DFT results

According to MACE-MPA-0 (machine-learned potential), Hf3SiO8 in Immm has a ΔH_mix relative to SiO2 (P42/mnm) and HfO2 (P42/mnm) of 108.3 meV per atom.